DFT results

r2SCAN+rVV10 run on K3Y2ScSe6 [C2/m] finished: valence-band separation Ev1 − Ev2 = 0.00 eV
DFT (r2SCAN) run on CaSnO3 [R-3c] finished: valence-band separation Ev1 − Ev2 = 0.04 eV
DFT (r2SCAN) run on Ca2MgP2 [Cmc21] finished: valence-band separation Ev1 − Ev2 = 0.00 eV
r2SCAN+rVV10 run on TlBr2Cl [Pnna] finished: valence-band separation Ev1 − Ev2 = 0.00 eV
r2SCAN+rVV10 run on C38H28N2O8 [P-1] finished: valence-band separation Ev1 − Ev2 = 0.00 eV
DFT (r2SCAN) run on Lu(OH)Se [P21/m] finished: valence-band separation Ev1 − Ev2 = 0.47 eV
r2SCAN+rVV10 run on C12H14N6Ni [P-1] finished: valence-band separation Ev1 − Ev2 = 0.67 eV
r2SCAN+rVV10 run on Cs3TeO4F [P-43m] finished: valence-band separation Ev1 − Ev2 = 0.00 eV
r2SCAN+rVV10 run on Cs6AuH3F2 [C2/m] finished: valence-band separation Ev1 − Ev2 = 0.16 eV
DFT (r2SCAN) run on Zn2Sc2O5 [R3m] finished: valence-band separation Ev1 − Ev2 = 0.00 eV
r2SCAN+rVV10 run on Cs4Au2BiAs [Amm2] finished: valence-band separation Ev1 − Ev2 = 0.63 eV
DFT (r2SCAN) run on TlBa2YF8 [I-4m2] finished: valence-band separation Ev1 − Ev2 = 1.80 eV
r2SCAN+rVV10 run on Rb2Au2SeS [Amm2] finished: valence-band separation Ev1 − Ev2 = 0.93 eV
r2SCAN+rVV10 run on HfTe4Cl6 [P-1] finished: valence-band separation Ev1 − Ev2 = 0.04 eV
DFT (r2SCAN) run on Na3BN2 [P21/c] finished: valence-band separation Ev1 − Ev2 = 0.00 eV
r2SCAN+rVV10 run on C12H6N2S4 [P21/c] finished: valence-band separation Ev1 − Ev2 = 0.13 eV
r2SCAN+rVV10 run on (H3O)In(HPO3)2 [P63mc] finished: valence-band separation Ev1 − Ev2 = 0.00 eV
DFT (r2SCAN) run on NaPb [I41/acd] finished: valence-band separation Ev1 − Ev2 = 0.00 eV
r2SCAN+rVV10 run on InTe [P-6m2] finished: valence-band separation Ev1 − Ev2 = 0.94 eV
DFT (r2SCAN) run on KInF4 [Pnma] finished: valence-band separation Ev1 − Ev2 = 0.00 eV
r2SCAN+rVV10 run on Fr2PtCl6 [Fm-3m] finished: valence-band separation Ev1 − Ev2 = 0.00 eV
DFT (r2SCAN) run on CsLi2F3 [Cmcm] finished: valence-band separation Ev1 − Ev2 = 0.00 eV
r2SCAN+rVV10 run on LaSe2F [Pm] finished: valence-band separation Ev1 − Ev2 = 0.92 eV
DFT (r2SCAN) run on Sm2OS2 [P21/c] finished: valence-band separation Ev1 − Ev2 = 0.15 eV